Simulation summary

Calculations on P on N's site next to interstitial Be in wurtzite GaN (P63mc) (charge +1, spin 1/2, about Cs symmetry, nucleus: Ga with 4 N at 1.93 to 1.97 Å, 3.88 Å from the atom with the most spin) with PBEsol on HSE06 geometries (remark: this charge is never the stable one) yield a ⁶⁹Ga quadrupolar coupling constant CQ of 8.73 MHz and a net unpaired spin inside the atomic Voronoi polyhedron of 0.006 electrons.